Calculated properties

the gas-phase dissociation HiPr-fmd → iPr-fmd + H, parent molecule: N,N'-diisopropylformamidine / B2GP-PLYP-D3(BJ)//ωB97X-D3(BJ) (remark: not checked against measurements) / bond dissociation energy (BDE) at 0 K: 4.11 eV